Calculations on Sc3InN4 (space group C2/m) (ordered C2/m structure with 38% unlike-atom pairs) with r²SCAN yield a heat of formation of -1.62 eV/atom.
Calculations on CoPdNi2 (space group I4/mmm) with SevenNet-0 (machine-learned potential) (remark: without LO-TO splitting) yield a highest optical phonon frequency at Γ of 249 cm⁻¹.